First-principles data

| formula | space group | measured | functional | result |
|---|---|---|---|---|
| Ge₂AsTe₆ | C2/c | - | r2SCAN+rVV10 | plasma frequency ωp 2.58 eV; rms electron group velocity at EF 4.09 ×10⁵ m/s; ρ0λ product 33.1 ×10⁻¹⁶ Ω m²; plasma frequency along the direction where it is lowest 2.22 eV; highest plasma frequency ωp in any direction 2.90 eV; resistivity × MFP along the best axis 25.9 ×10⁻¹⁶ Ω m² |
| TlClO₄ | Pnma | refractive index 1.6427 (at 589 nm, least principal value), refractive index 1.6542 (orthorhombic, at 589 nm, greatest principal value) | r2SCAN shifted to the HSE06 gap with spin–orbit coupling | n (E ∥ a, λ = 589 nm) 1.77; index of refraction for b-polarized light (589 nm) 1.76; refractive index at 589 nm for light polarized along c 1.77 |